Simulation summary

With r2SCAN, we obtain for O19Si8Tl2Zn2 (space group #5) a number of electrons in occupied 6s states per Tl atom of 1.9, an occupied Tl 6s band center relative to the valence band maximum of -2.31 eV, a number of electrons in occupied 6p states per Tl atom of 0.5, an occupied Tl 6p band center relative to the valence band maximum of -2.84 eV, a number of electrons in occupied 3d states per Zn atom of 9.9 and an occupied Zn 3d band center relative to the valence band maximum of -3.95 eV. Calculations on In2S2SeSi (space group #12) with r²SCAN+rVV10 yield a number of electrons in occupied 5s states per In atom of 1.8, an occupied In 5s band center relative to the valence band maximum of -3.37 eV, a number of electrons in occupied 5p states per In atom of 1.0, a number of electrons in occupied 3p states per Si atom of 2.2, a number of electrons in occupied 4p states per Se atom of 4.5 and an occupied Se 4p band center relative to the valence band maximum of -3.15 eV. Calculations on Ba3Mg2Bi2Sb2 (space group C2/m) with r²SCAN+rVV10 yield a number of electrons in occupied 5s states per Sb atom of 1.8, a centroid of the occupied Sb 5s PDOS (E_F = 0) of -8.87 eV, a number of electrons in occupied 5p states per Sb atom of 4.4 and a centroid of the occupied Sb 5p PDOS (E_F = 0) of -2.01 eV. With r2SCAN, we obtain for B2Nb2Ta (space group #127) a number of electrons in occupied 5d states per Ta atom of 3.9, a centroid of the occupied Ta 5d PDOS (E_F = 0) of -2.28 eV, a number of electrons in occupied 4d states per Nb atom of 4.1, a centroid of the occupied Nb 4d PDOS (E_F = 0) of -2.63 eV, a number of electrons in occupied 2p states per B atom of 2.5 and a centroid of the occupied B 2p PDOS (E_F = 0) of -3.39 eV. With r²SCAN+rVV10, we obtain for C13H13AgN6O4 (space group P-1) a number of electrons in occupied 2p states per N atom of 3.0, an occupied N 2p band center relative to the valence band maximum of -5.71 eV, a number of electrons in occupied 1s states per H atom of 0.6 and an occupied H 1s band center relative to the valence band maximum of -6.12 eV. Calculations on F4Pu2Te (space group #166) with r²SCAN+U yield a number of electrons in occupied 6d states per Pu atom of 1.3, an occupied Pu 6d band center relative to the valence band maximum of -5.45 eV, a number of electrons in occupied 5f states per Pu atom of 5.2, an occupied Pu 5f band center relative to the valence band maximum of -1.75 eV, a number of electrons in occupied 5s states per Te atom of 1.6 and an occupied Te 5s band center relative to the valence band maximum of -10.47 eV. Calculations on Cu3Pt4Zn (space group #139) with r2SCAN yield a number of electrons in occupied 5d states per Pt atom of 9.2, a centroid of the occupied Pt 5d PDOS (E_F = 0) of -2.98 eV, a number of electrons in occupied 3d states per Cu atom of 9.7, a centroid of the occupied Cu 3d PDOS (E_F = 0) of -2.35 eV, a number of electrons in occupied 3d states per Zn atom of 10 and a centroid of the occupied Zn 3d PDOS (E_F = 0) of -7.06 eV. Calculations on GeP7 (space group P21/c) with r2SCAN yield a number of electrons in occupied 4s states per Ge atom of 1.8, an occupied Ge 4s band center relative to the valence band maximum of -7.27 eV, a number of electrons in occupied 4p states per Ge atom of 2.2, an occupied Ge 4p band center relative to the valence band maximum of -3.41 eV, a number of electrons in occupied 3p states per P atom of 3.3 and an occupied P 3p band center relative to the valence band maximum of -4.55 eV. With r2SCAN, we obtain for YCo2ZnGe2 (space group P-3m1) a number of electrons in occupied 4d states per Y atom of 2.2, a centroid of the occupied Y 4d PDOS (E_F = 0) of -2.64 eV, a number of electrons in occupied 3d states per Co atom of 8.1, a centroid of the occupied Co 3d PDOS (E_F = 0) of -1.84 eV, a number of electrons in occupied 3d states per Zn atom of 9.9 and a centroid of the occupied Zn 3d PDOS (E_F = 0) of -7.76 eV. With r2SCAN, we obtain for lanthanum tungsten nitride (LaWN3) (space group #99) a number of electrons in occupied 5d states per La atom of 1.2, a centroid of the occupied La 5d PDOS (E_F = 0) of -3.40 eV, a number of electrons in occupied 4f states per La atom of 0.2, a centroid of the occupied La 4f PDOS (E_F = 0) of -2.13 eV, a number of electrons in occupied 5d states per W atom of 3.4 and a centroid of the occupied W 5d PDOS (E_F = 0) of -4.60 eV. With r²SCAN+U, we obtain for InO4Pu (space group #65) a number of electrons in occupied 5f states per Pu atom of 4.6, an occupied Pu 5f band center relative to the valence band maximum of -1.80 eV, a number of electrons in occupied 2p states per O atom of 4.7 and an occupied O 2p band center relative to the valence band maximum of -2.56 eV. With r2SCAN, we obtain for FeIrNiW (space group #119) a number of electrons in occupied 5d states per W atom of 5.0, a centroid of the occupied W 5d PDOS (E_F = 0) of -3.56 eV, a number of electrons in occupied 3d states per Fe atom of 6.6, a centroid of the occupied Fe 3d PDOS (E_F = 0) of -3.10 eV, a number of electrons in occupied 3d states per Ni atom of 8.8 and a centroid of the occupied Ni 3d PDOS (E_F = 0) of -2.40 eV. Calculations on ErCu(TeO3)2Cl (space group P21/c) with r²SCAN+U yield a number of electrons in occupied 5p states per Te atom of 1.9, an occupied Te 5p band center relative to the valence band maximum of -4.25 eV, a number of electrons in occupied 3p states per Cl atom of 5.7, an occupied Cl 3p band center relative to the valence band maximum of -1.01 eV, a number of electrons in occupied 2p states per O atom of 5.0 and an occupied O 2p band center relative to the valence band maximum of -2.83 eV. Calculations on Ti4Zr3 (space group #176) with r2SCAN yield a number of electrons in occupied 4d states per Zr atom of 3.2, a centroid of the occupied Zr 4d PDOS (E_F = 0) of -1.52 eV, a number of electrons in occupied 3d states per Ti atom of 2.9 and a centroid of the occupied Ti 3d PDOS (E_F = 0) of -1.24 eV. Calculations on ferroelectric strontium bismuth tantalate with r2SCAN yield a number of electrons in occupied 2p states per O atom of 5.0 and an occupied O 2p band center relative to the valence band maximum of -2.26 eV. Calculations on ZrPd8Zn2 (space group C2/m) with r2SCAN yield a number of electrons in occupied 4d states per Zr atom of 2.7, a centroid of the occupied Zr 4d PDOS (E_F = 0) of -3.28 eV, a number of electrons in occupied 4d states per Pd atom of 9.4, a centroid of the occupied Pd 4d PDOS (E_F = 0) of -2.90 eV, a number of electrons in occupied 3d states per Zn atom of 10 and a centroid of the occupied Zn 3d PDOS (E_F = 0) of -7.22 eV. With r2SCAN, we obtain for Ir3Sc2Ti (space group #65) a number of electrons in occupied 3d states per Sc atom of 1.9, a centroid of the occupied Sc 3d PDOS (E_F = 0) of -3.19 eV, a number of electrons in occupied 3d states per Ti atom of 2.8, a centroid of the occupied Ti 3d PDOS (E_F = 0) of -3.32 eV, a number of electrons in occupied 5d states per Ir atom of 8.0 and a centroid of the occupied Ir 5d PDOS (E_F = 0) of -3.42 eV. With r2SCAN, we obtain for S6Sc5 (space group #12) a number of electrons in occupied 3d states per Sc atom of 1.8, a number of electrons in occupied 3p states per S atom of 4.8 and a centroid of the occupied S 3p PDOS (E_F = 0) of -4.87 eV. Calculations on BaLaSn (space group I4/mmm) with r2SCAN yield a number of electrons in occupied 5p states per Ba atom of 6.0, a centroid of the occupied Ba 5p PDOS (E_F = 0) of -14.10 eV, a number of electrons in occupied 5d states per La atom of 2.2, a centroid of the occupied La 5d PDOS (E_F = 0) of -1.17 eV, a number of electrons in occupied 4f states per La atom of 0.1 and a centroid of the occupied La 4f PDOS (E_F = 0) of -0.70 eV. Calculations on Ba4GaNbO8 (space group P21/c) with r2SCAN yield a number of electrons in occupied 5p states per Ba atom of 5.9, an occupied Ba 5p band center relative to the valence band maximum of -10.45 eV, a number of electrons in occupied 4s states per Ga atom of 0.5, an occupied Ga 4s band center relative to the valence band maximum of -4.68 eV, a number of electrons in occupied 4p states per Ga atom of 0.9 and an occupied Ga 4p band center relative to the valence band maximum of -2.25 eV. With r2SCAN, we obtain for B4VZr (space group #55) a number of electrons in occupied 4d states per Zr atom of 2.8, a centroid of the occupied Zr 4d PDOS (E_F = 0) of -3.93 eV, a number of electrons in occupied 3d states per V atom of 3.9, a centroid of the occupied V 3d PDOS (E_F = 0) of -2.76 eV, a number of electrons in occupied 2p states per B atom of 2.6 and a centroid of the occupied B 2p PDOS (E_F = 0) of -5.19 eV. With r2SCAN, we obtain for PtSnZn (space group #216) a number of electrons in occupied 5p states per Sn atom of 3.0 and a centroid of the occupied Sn 5p PDOS (E_F = 0) of -3.56 eV. With r2SCAN, we obtain for BiNa5O14P4 (space group #2) a number of electrons in occupied 6s states per Bi atom of 1.8, an occupied Bi 6s band center relative to the valence band maximum of -7.81 eV, a number of electrons in occupied 6p states per Bi atom of 1.2, an occupied Bi 6p band center relative to the valence band maximum of -4.26 eV, a number of electrons in occupied 3p states per P atom of 1.1 and an occupied P 3p band center relative to the valence band maximum of -4.95 eV. With r²SCAN+rVV10, we obtain for Cs2ThBr8 (space group C2/m) a number of electrons in occupied 5p states per Cs atom of 6.0, an occupied Cs 5p band center relative to the valence band maximum of -7.03 eV, a number of electrons in occupied 6d states per Th atom of 2.1, a number of electrons in occupied 5f states per Th atom of 0.6, an occupied Th 5f band center relative to the valence band maximum of -1.07 eV and a number of electrons in occupied 4p states per Br atom of 5.3.